r2SCAN run on titanium aluminum carbide (Ti2AlC) [P63/mmc], migration of the Pt interstitial finished: μ(Pt) at the transition state = 0 μB, relaxation volume at the saddle point = 12.3 Å^3, minimum Pt-Al distance at the transition state = 2.31 Å, minimum Pt-Ti distance at the transition state = 2.58 Å
HSE06 run on diamond (C), Ru at a substitutional site, charge +1, spin 1/2, about D2d symmetry, nucleus: Ru with 12 C at 1.82 to 2.58 Å, part of the defect and with the most spin (remark: not checked against measurements) finished: quadrupolar coupling constant of ruthenium-101 = 202 MHz, asymmetry parameter of the electric-field-gradient (EFG) tensor = 0.00
transition-state theory on r²SCAN+rVV10 run on a single Rh adatom on Au(111) (remark: this method missed its lab check on barriers; functionals disagree on its spin; only a scale, as the barrier is under 3 kT) finished: adatom hop rate per path along the easy diffusion direction at 250 °C = 2.4e+11 s⁻¹, adatom hop rate per path along the easy diffusion direction at 400 °C = 4.1e+11 s⁻¹
PBEsol run on α-cristobalite SiO2(101) with 4.9 single silanols per nm², band of the Si-O stretch of O bonded to Si and Zr (one mode per cell) at the reacting site before the step Zr-O-H* + Hf(NMe2)4 → Zr-O-Hf(NMe2)3* + HNMe2 (earlier: ZrCl4 binds at O-H and loses Cl as HCl, then H2O replaces the grafted group's Cl with OH, releasing HCl (three times)), 1.6 nm² cell (remark: such values missed their lab check in r2SCAN+rVV10) finished: ν̃_harm = 1007 1/cm
PBEsol run on Ru [P63/mmc], atomic iodine adsorbed on the (0001) surface, unreconstructed, with the A step (close-packed, with a square microfacet), on the vicinal (01-19) surface with terraces 10.5 Å wide on average, between A and B steps in turn, one I per 8.1 Å of step, with I at the step, bonded to 2 Ru of the step's edge (remark: not checked against measurements; on a coarse k-mesh; may be a saddle) finished: energy above the most favorable binding site at the step = 0.21 eV
HSE06 run on 3C-SiC, substitutional Au impurity at the Si site, 3C polytype, charge 0, spin 3/2, about Td symmetry finished: total gold spin population = 0.59 electrons, total carbon spin population = 2.15 electrons, total silicon spin population = 0.26 electrons
r²SCAN+rVV10 run on bare β-Ga2O3(010), reaction GaCl3* + N2H4(g) → GaCl3(N2H4)* at a top Ga atom (originally bonded to 3 O), 1.37 nm² cell (remark: not checked against measurements; a state may be metastable; the surface is metastable, as it has a lower form) finished: energy change on ligand uptake = -1.68 eV
LAK on r²SCAN geometries run on amorphous Ga-Zn oxide (Ga:Zn = 1:2), O atom (bonded to 1 Ga and 2 Zn; 3.04 Å from the defect) at an O vacancy (charge 0; the missing O was bonded to 1 Ga and 2 Zn; nearest metals Zn at 1.6 Å, Zn at 1.6 Å, Ga at 1.6 Å, Zn at 3.3 Å and Zn at 3.4 Å) (remark: such values missed their lab check; a learned potential made the glass; the sign means little, as η is near 1) finished: oxygen-17 quadrupolar coupling C_Q = 4.70 MHz
r2SCAN run on a-InGaZnO (In:Ga:Zn = 1:3:6), O atom (bonded to 2 In and 2 Zn at 2.08 to 2.14 Å), defect-free, quenched sample 6 (remark: such values missed their lab check; a learned potential made the glass) finished: oxygen-17 quadrupolar coupling C_Q = 3.38 MHz, EFG tensor asymmetry = 0.51
r²SCAN+rVV10 run on free-standing (001) slab of polar orthorhombic (Pca21) Hf0.5Zr0.5O2 with 6 cation layers, polar axis c, Hf and Zr in alternate planes, 1×2 cell, with 1 × (O²⁻ added on the positive face and O²⁻ taken off on the negative face) per 53 Å² cell (remark: not checked against measurements; it may have no barrier to the lower form; only metastable) finished: surface stress along the 5.04 Å cell edge (tensile positive) = -0.02 N/m, surface stress f⊥ (perpendicular to the 5.04 Å cell edge, positive for tension) = 1.63 N/m
HSE06 run on gallium arsenide (GaAs), H–O complex (H_i–O_As), charge +1, spin 1/2, about Cs symmetry, nucleus: As with 4 Ga at 2.45 Å, 6.09 Å from the atom with the most spin, mean of 2 alike (remark: this charge is never the stable one; the sign means little, as η is near 1) finished: CQ(⁷⁵As) = -3.56 MHz, asymmetry parameter of the electric-field-gradient (EFG) tensor = 0.94
r²SCAN+rVV10//rev-vdW-DF2 run on dissociation of adsorbed HCHO into adsorbed CH2 and O on the Al/Ru-terminated RuAl(110) surface (remark: not checked against measurements; the slab's lower magnetic state isn't used) finished: reaction energy with each species adsorbed separately = -0.87 eV
binary-encounter-Bethe (BEB) theory on G0W0 levels//ωB97X-D3(BJ) run on gaseous AsEt3, name: triethylarsine (remark: not checked against measurements) finished: Maxwellian-averaged ionization rate coefficient at an electron temperature of 2 eV = 7.6e-16 m³/s, Maxwellian-averaged ionization rate coefficient at an electron temperature of 3 eV = 5.5e-15 m³/s, Maxwellian-averaged ionization rate coefficient at an electron temperature of 5 eV = 3.4e-14 m³/s, Maxwellian-averaged ionization rate coefficient at an electron temperature of 10 eV = 1.7e-13 m³/s
HSE06 on r²SCAN geometries run on a-InZnO (In:Zn = 5:1), Zn atom (bonded to 4 O at 1.97 to 2.04 Å), defect-free, quenched sample 3 (remark: such values missed their lab check; a learned potential made the glass) finished: ⁶⁷Zn NQCC (C_Q) = 16.7 MHz
HISS run on Si, Pt–Al complex (Pt_Si–Al_Si), net spin 1 μB at charge 0 and 0 μB at charge -1 (remark: the spin is unsure) finished: ΔQ (0/-1) = 2.65 amu^½ Å, largest shift in atomic position between the relaxed 0 and -1 charge states = 0.14 Å
LC-ωPBE-D3(BJ)/SMD//B3LYP-D4 run on hydrolytic cleavage of the silicon–oxygen bond of the SiO2 model compound Si(OSiH3)F2-OSiH3 by H3O⁺ in aqueous acid, 6 further explicit waters, etchant at 1 mol/L, associative path (remark: this method missed its lab check; the change with temperature is unreliable; probably too high, as the hydronium must stay beside the bond) finished: log10 of the per-bond transition state theory rate in s⁻¹ at 80 °C in 1 M etchant = 1.8, log10 of the per-bond transition state theory rate in s⁻¹ at 160 °C in 1 M etchant = 1.9
r2SCAN run on intermetallic CuAl2 [I4/mcm], Ir diffusion by exchange with a vacancy, starting from Ir on Al's site and a vacancy of Al, whose lowest pair has Ir moved to Cu's site finished: μ(Ir) at the transition state = 0 μB, relaxation volume at the saddle point = -10.9 Å^3, minimum Ir-Al distance at the transition state = 2.41 Å, minimum Ir-Cu distance at the transition state = 2.51 Å
LAK on r²SCAN geometries run on amorphous In-Ga-Zn oxide (In:Ga:Zn = 3:2:1), O atom (bonded to 2 In, 1 Ga and 1 Zn; to 1 In, 1 Ga and 1 Zn without the defect; 2.74 Å from the defect) at interstitial H (charge -1; as H on metal; nearest metals In at 1.8 Å, In at 2.2 Å, Zn at 2.8 Å, In at 3.2 Å and Ga at 3.4 Å) (remark: such values missed their lab check; a learned potential made the glass; usually not the lowest form at this charge) finished: oxygen-17 quadrupolar coupling C_Q = -4.41 MHz
r2SCAN run on Mo [Im-3m], ordered alloy with arsenic at a site fraction x = 1/16 on the molybdenum sublattice, neutral Mo15As cell of symmetry Pm-3m, in tension along [100], other stresses relaxed finished: spacing of the Mo-Mo neighbours stretched most by the load at 0% strain in tension = 3.163 Å, spacing of the Mo-Mo neighbours stretched most by the load at 1% strain in tension = 3.196 Å, spacing of the Mo-Mo neighbours stretched most by the load at 2.5% strain in tension = 3.247 Å, spacing of the Mo-Mo neighbours stretched most by the load at 5% strain in tension = 3.331 Å, spacing of the Mo-Mo neighbours stretched most by the load at 7.5% strain in tension = 3.414 Å, spacing of the Mo-Mo neighbours stretched most by the load at 10% strain in tension = 3.494 Å
r2SCAN run on a-InGaO (In:Ga = 1:5), O atom (bonded to 1 In and 2 Ga; 3.46 Å from the defect) at interstitial H (charge -1; as a hydroxyl; nearest metals Ga at 2.3 Å, Ga at 2.7 Å, Ga at 2.7 Å, Ga at 2.7 Å and In at 2.8 Å) (remark: such values missed their lab check; a learned potential made the glass; metals trap two of the electrons, and in HSE06 such forms are almost never as stable as charge +1; includes a lasting rearrangement of the glass) finished: oxygen-17 quadrupolar coupling C_Q = 6.09 MHz, EFG tensor asymmetry = 0.39
r²SCAN+rVV10 run on a-CaMgSi2O6, reaction Si-O + NH3 → Si-NH2 + H-O of one molecule with one Si-O bond, at one 1.6 Å bond picked as typical, with the attacked Si bonded to 4 O, and the leaving O to 1 Si, 1 Mg and 1 Ca at angles of 118° and 144° to the bond, in the product (remark: a learned potential made the glass; other bonds change too) finished: net charge on the attacked Si by Bader partitioning = 3.19 e, Bader effective charge of the departing O atom = -1.34 e, Bader charge of the nitrogen from the molecule = -1.76 e, Bader charge q(H) of the transferred atom = 0.59 e
TASK on r²SCAN geometries run on AlSb:Be (F-43m, N_Be = 5.4×10²⁰ cm⁻³, 3.12% of Al sites), periodic array of neutral dopants, at the undoped r2SCAN+rVV10 lattice, no spin-orbit coupling (remark: not checked against measurements) finished: M_rms·V_cell for dopant scattering of holes (q = 0.51 Å⁻¹, states 0.21 eV from Ev) = 36 eV Å³
r²SCAN+rVV10//rev-vdW-DF2 run on the reaction ZrF4* + Al* → ZrF3* + AlF* on Al-terminated D023-ZrAl3(110) (remark: this method puts whole depositions too far uphill) finished: reaction energy with each species adsorbed separately = 1.02 eV
r²SCAN+rVV10 run on SiOCN glass (H atomic fraction 11%, model stoichiometry Si40O40N18C10H14), reaction Si-O + CH3OH → Si-OCH3 + H-O of one molecule with one Si-O bond, at one 1.63 Å bond picked for a low transition state, with the attacked Si bonded to 4 O, and the leaving O to 2 Si at an angle of 156° to the bond (remark: the glass is a bond-switching model) finished: ZPE correction to the energy of the unreacted molecule next to the bond (relative to the free gas and bare glass) = 0.05 eV, change in zero-point energy from the isolated gas molecule and empty glass to the transition state = -0.03 eV, ZPVE contribution to the reaction energy ΔEr (w.r.t. the gas-phase reactant and guest-free glass) = 0.07 eV
PBEsol run on bare monoclinic HfO2(-111), band of the Hf-Cl stretch of Cl bonded to Hf (one mode per cell) at the reacting site after the step HfCl3* → HfCl2* + Cl* (earlier: HfCl4 dissociates at its bond to Cl), 1.3 nm² cell (remark: not checked against measurements; the product may have lower forms; less sure, as it couples to atoms that were held) finished: absolute IR intensity A per cell (E-field perpendicular to the surface) = 50 km/mol
r2SCAN run on a-GaZnO (Ga:Zn = 2:1), O atom (bonded to 3 Ga; 2.78 Å from the defect) at interstitial H (charge +1; as a hydroxyl; nearest metals Ga at 2.4 Å, Zn at 2.5 Å, Ga at 2.6 Å, Ga at 3.0 Å and Ga at 3.1 Å) (remark: such values missed their lab check; a learned potential made the glass) finished: oxygen-17 quadrupolar coupling C_Q = 6.21 MHz, EFG tensor asymmetry = 0.32
harmonic transition-state theory on optB88-vdW//rev-vdW-DF2 run on reaction Ti(NH3)CpCl* → TiCpCl* + NH3* on N/Ti-terminated TiN(100) (remark: the same calculation in rev-vdW-DF2 missed its lab check on barriers) finished: log10 kf(200 °C) in s⁻¹ = 12.2, log10 kf(300 °C) in s⁻¹ = 12.3, log10 kf(400 °C) in s⁻¹ = 12.4, log10 of the reverse rate constant in s⁻¹ at 300 °C, per site at unit coverages = 9.5
PBEsol on r²SCAN geometries run on interstitial Mn in a-SiCN:H with 39 at.% H, mean over cells' lowest sites (remark: not checked against measurements; the glass is a bond-switching model; charge or spin leaves the guest in some cells; this method may prefer other sites; inside a band) finished: (3+/2+) charge transition level above the VBM = -1.06 eV
r2SCAN run on hexagonal La2O3, substitutional Ir impurity at the La site (remark: this charge state isn't settled) finished: Bader charge of the Ir atom in charge state +6 = 2.30 e
r2SCAN run on magnesium oxide (MgO), substitutional vanadium impurity at the Mg site, net spin 2 μB at charge +1 and 3 μB at charge 0 finished: ΔQ (+1/0) = 1.11 amu^½ Å, largest shift in atomic position between the relaxed +1 and 0 charge states = 0.11 Å
r2SCAN run on a-GaZnO (Ga:Zn = 5:1), Ga atom (bonded to 5 O; 3.47 Å from the defect) at an O vacancy with one H 2.9 Å away (charge -1; as H on metal; the missing O was bonded to 3 Ga; the metals nearest to the vacant site are Ga at 1.5 Å, Ga at 1.6 Å, Ga at 2.1 Å, Ga at 3.1 Å and Ga at 3.5 Å) (remark: not checked against measurements; a learned potential made the glass; metals trap two of the electrons; without the cell's charged background, about 0.2 eV higher per unit of positive charge; with the core hole its sign may differ) finished: initial-state contribution to the Ga 1s binding energy shift from the average over Ga atoms in the defect-free film = -0.23 eV, Ga 1s binding energy shift in the initial-state approximation, relative to the same atom without the defect = -0.04 eV
rev-vdW-DF2 run on atomic Zn adsorbed on Rh(111) precovered with 15.9 Zn per nm², 1.57 nm² cell (remark: this method missed its lab check on clean surfaces) finished: E_ads (negative if bound) = -0.43 eV